First-principles data

At the HSE12 level, tetragonal C3 N1 Nb4 (P4/mmm) shows a DOS near E_F (about ±0.2 eV) of 0.306 states/eV per atom.

At the PET-OMAD-S (machine-learned potential) level, TiSi2-type TiGe2 (under uniaxial strain of -1% in the [001] direction) shows a lowest optical-branch frequency at the BZ center (negative for an imaginary mode) of 105.1 1/cm.

According to DFT-r2SCAN, beta-ZrSi (+2.4% uniaxial deformation along [010], cell otherwise fixed) (remark: without LO-TO splitting) has an ω_max(Γ) of 387 1/cm.

At the PET-OMAD-S (machine-learned potential) level, InAl2As3 (Imm2) shows a bulk modulus B_0 of 62 GPa.

At the DFT-HSE06 level, tetragonal Al4 As2 In1 P3 (I-4m2) (fixed InGa4P3As2 cell) shows a calculated minimum direct band gap of 1.897 eV.

According to SG4, NaCuC2 (P4/mmm) has a bulk modulus B_0 of 44 GPa.

According to DFT-HSE06, Co2NiGa (F-43m) (remark: doubtful: the cell is unstable against strain in DFT) has a bulk modulus B_0 of 168 GPa.

According to Stillinger-Weber (force field), CdHgSTe (Pmm2) (+1.6% biaxial strain in the (001) plane) has a lowest optical-branch frequency at the BZ center (negative for an imaginary mode) of 43.83 1/cm.